{"compound": "La4Y2O9", "space_group": "C2/m", "method": "DFT (PBE)", "mean atomic volume [Å³ per atom]": 15.8}